BiGaSn₅In (space group P4/mmm) by MACE-MPA-0 (machine-learned potential) (remark: doubtful: it relaxed to a cell whose proportions differ from the given one's by over 8%) => E_f 0.05 eV/atom